Calculated properties

With r2SCAN+rVV10, we obtain for AgCd2AlTe4 [I-42m, #121] a gravimetric heat capacity at constant volume (298 K) of 0.220 J/g·K.
With r2SCAN+rVV10, we obtain for Ba3LaYS6 [R-3c] a gravimetric heat capacity at constant volume (298 K) of 0.311 J/g·K.
With r2SCAN+rVV10, we obtain for chalcopyrite zinc tin diarsenide a gravimetric heat capacity at constant volume (298 K) of 0.282 J/g·K.
With r2SCAN meta-GGA, we obtain for α-calcium dihydride a gravimetric heat capacity at constant volume (298 K) of 0.895 J/g·K.
Calculations on Zn3Mn9O16 [P-4m2] with r2SCAN+U yield a gravimetric heat capacity at constant volume (298 K) of 0.563 J/g·K.
With r2SCAN meta-GGA, we obtain for BaCO3 [C2/c] a gravimetric heat capacity at constant volume (298 K) of 0.420 J/g·K.
Calculations on AgCd2InSe4 [I-42m, #121] with r2SCAN+rVV10 yield a gravimetric heat capacity at constant volume (298 K) of 0.252 J/g·K.
With r2SCAN+rVV10, we obtain for ZnAl2Te2Se2 [P1, #1] a gravimetric heat capacity at constant volume (298 K) of 0.303 J/g·K.
With r2SCAN meta-GGA, we obtain for LiAl(PO4)(OH) [P-1] a gravimetric heat capacity at constant volume (298 K) of 0.899 J/g·K.
With r2SCAN+rVV10, we obtain for Ag2CdSiTeSe3 [Cm, #8] a gravimetric heat capacity at constant volume (298 K) of 0.261 J/g·K.
With r2SCAN+rVV10, we obtain for Sr4CaS5 [I4/mmm, #139] a gravimetric heat capacity at constant volume (298 K) of 0.426 J/g·K.
With r2SCAN meta-GGA, we obtain for TlSmW2O8 [C2/c] a gravimetric heat capacity at constant volume (298 K) of 0.268 J/g·K.